[r2SCAN+rVV10] pristine TiN(100), bis(ethylcyclopentadienyl)ruthenium adsorbed on a full inhibitor layer of ethanethiol (bound by EtSH → C2H5S* + ½ H2; 5.0 per nm²), 1.78 nm² cell: nearest-neighbor distance from the molecule's C to inhibitor H = 2.63 Å, Ru height of the precursor above the pristine layer's top heavy atom = 3.0 Å, Bader charge of the adsorbate = 0.00 e
[transition-state theory on rev-vdW-DF2//r2SCAN+rVV10] W(110)-(2×1)-O (0.5 ML, threefold hollow sites), reaction Hf(NMe2)4 → Hf(NMe2)3* + NMe2* (Hf(NMe2)4 = tetrakis(dimethylamido)hafnium) at a full inhibitor layer of butanethiol (bound by BuSH → C4H9S* + ½ H2; 5.3 per nm²), less one molecule per cell,, 1.70 nm² cell, gas at 10 Pa (remark: not checked against measurements; from a constrained structure, not a true saddle; the reference layer relaxed to a lower form; with estimated vibrations): log10 of the forward rate constant from the adsorbed state (s⁻¹) at 250 °C = -24.2
[transition-state theory on ωB97M-V//r2SCAN+rVV10] Si(100)-(2×1), with one H on each dimer atom, reaction Si-H* + Ru(acac)2(CO)2 → Si-Ru(acac)(CO)2* + Hacac (Ru(acac)2(CO)2 = bis(acetylacetonato)dicarbonylruthenium), 2.36 nm² cell, gas at 10 Pa (remark: r2SCAN+rVV10 missed its lab check on sticking probabilities; the saddle may be that of another motion): Arrhenius activation energy for reaction from the adsorbed state (250 °C) = 1.53 eV, log10 of the forward rate constant from the adsorbed state (s⁻¹) at 250 °C = -1.9, log10 of the rate constant of the reverse reaction in s⁻¹ at 250 °C = -1.8, log10 of the reactive sticking coefficient at 250 °C = -14.9
[r2SCAN+rVV10] clean Mo(110), reaction [C4H9S]* + AlCl3 → Cl* + [C4H9S]AlCl2* at a full inhibitor layer of butanethiol (bound by BuSH → C4H9S* + ½ H2; 5.9 per nm²), less one molecule per cell,, 1.54 nm² cell: transition-state Bader charge of the reacting Mo atom = 0.16 e, transition-state Bader charge of the reacting S atom = -0.67 e, transition-state Bader charge of the reacting Al atom = 1.62 e, transition-state Bader charge of the reacting Cl atom = -0.79 e
[transition-state theory on rev-vdW-DF2//r2SCAN+rVV10] amorphous SiO2 with 4.1 OH/nm², reaction O-H* + Hf(NMe2)4 → O-Hf(NMe2)3* + HNMe2 (Hf(NMe2)4 = tetrakis(dimethylamido)hafnium) at a full inhibitor layer of (dimethylamino)dimethyl(octyl)silane (bound by SiMe2(nOct)(NMe2) + H* → SiC10H23* + C2H7N; 2.8 per nm²), less one molecule per cell,, 1.45 nm² cell, gas at 10 Pa (remark: not checked against measurements; one patch of a glass that a learned potential made; the reference layer relaxed to a lower form; the slab has a lower form; with estimated vibrations): log10 of the net turnover frequency in s⁻¹ at 150 °C, neglecting competing reactions = -7.2, log10 of the net turnover frequency in s⁻¹ at 250 °C, neglecting competing reactions = -7.0, log10 of the net turnover frequency in s⁻¹ at 350 °C, neglecting competing reactions = -6.9
[transition-state theory on r2SCAN+rVV10] bare Ru(10-10), reaction Hf(NMe2)4 → C8H23HfN4* + H* (by C-H scission; Hf(NMe2)4 = tetrakis(dimethylamido)hafnium) at a full inhibitor layer of aniline (bound by aniline → C6H6N* + ½ H2; 3.3 per nm²), less one molecule per cell,, 0.92 nm² cell, gas at 10 Pa (remark: not checked against measurements; assumes that the H is carried off; crowded by its periodic images; r2SCAN+rVV10's magnetism here may be an artefact; with estimated vibrations): log10 of the net turnover frequency in s⁻¹ at 150 °C, neglecting competing reactions = 2.7, log10 of the net turnover frequency in s⁻¹ at 250 °C, neglecting competing reactions = 1.0, log10 of the net turnover frequency in s⁻¹ at 350 °C, neglecting competing reactions = -0.2
[transition-state theory on r2SCAN+rVV10] amorphous HfO2 with 6.7 OH per nm², reaction Hf(NMe2)4 → HfC8H24N4(H)* (in which the surface's O-H bond parts, with what it took from the surface in brackets; Hf(NMe2)4 = tetrakis(dimethylamido)hafnium) at a full inhibitor layer of pinacolborane (bound by HBpin + H* → BC6H12O2* + H2; 3.3 per nm²), 1.19 nm² cell, gas at 10 Pa (remark: not checked against measurements; a higher saddle may lie on the way; one patch of a glass that a learned potential made; the product can fall back, so it assumes a further step that takes 1 s; with estimated vibrations): log10 of the net turnover frequency in s⁻¹ at 150 °C, neglecting competing reactions = -38.0, log10 of the net turnover frequency in s⁻¹ at 250 °C, neglecting competing reactions = -34.7, log10 of the net turnover frequency in s⁻¹ at 350 °C, neglecting competing reactions = -32.5
[RPBE//r2SCAN+rVV10] bare Cu(111), reaction SiMe2Cl2 → SiMe2Cl* + Cl* (SiMe2Cl2 = dichlorodimethylsilane), 0.88 nm² cell (remark: r2SCAN+rVV10 missed its lab check on barriers): surface reaction barrier starting from the adsorbed state = 1.32 eV, ΔETS (vs. separated reactants) = 1.74 eV
[optB88-vdW//r2SCAN+rVV10] amorphous Al2O3 with 7.2 OH/nm², reaction MoCl5 → MoCl4* + Cl* at a full inhibitor layer of trimethoxy(phenyl)silane (bound by SiPh(OMe)3 + H* → SiC8H11O2* + CH4O; 1.8 per nm²), 1.11 nm² cell (remark: not checked against measurements; in the adsorbed product the ligand only bridges to the surface; one patch of a glass that a learned potential made; the slab has a lower form): reaction energy from the separated reactants to the adsorbed products = -1.19 eV
[rev-vdW-DF2//r2SCAN+rVV10] NH2/OH/NH-terminated amorphous Si2N2O (1.7, 3.4 and 3.4 groups/nm², respectively), reaction O-H* + Ru(EtCp)2 → O-Ru(EtCp)* + EtCpH (Ru(EtCp)2 = bis(ethylcyclopentadienyl)ruthenium) at a full inhibitor layer of (dimethylamino)trimethylsilane (bound by SiMe3(NMe2) + H* → SiC3H9* + C2H7N; 2.5 per nm²), 1.18 nm² cell (remark: not checked against measurements; from a constrained structure, not a true saddle; its edge-sharing tetrahedra may be unusually reactive; one patch of a glass that a learned potential made; the slab has a lower form): ΔETS (vs. separated reactants) = 4.45 eV, surface reaction barrier starting from the adsorbed state = 5.04 eV, ΔETS, inhibited minus uninhibited surface, each at its best site = 3.26 eV
[rev-vdW-DF2//r2SCAN+rVV10] disordered RuO2 layer on Ru(0001), with 3.8 OH per nm² (a model of ruthenium's native oxide), reaction hexyne → C6H9* + H* (by C-H scission; hexyne = 3-hexyne), 1.57 nm² cell (remark: not checked against measurements; its electronic state is in doubt; one patch of a glass that a learned potential made): reaction energy from the separated reactants to the adsorbed products = -0.59 eV
[optB88-vdW//r2SCAN+rVV10] a-MoO3 with 4.1 OH/nm² (Mo native oxide model), reaction C6H6N* + H2 → aniline + H* at a full inhibitor layer of aniline (bound by aniline + OH* → C6H6N* + H2O; 2.7 per nm²), 1.46 nm² cell (remark: r2SCAN+rVV10 missed its lab check on layers' densities and losses; a structure isn't fully relaxed; one patch of a glass that a learned potential made): ΔE, separated reactants → separated products = 1.42 eV, desorption energy of the gaseous by-product = 0.97 eV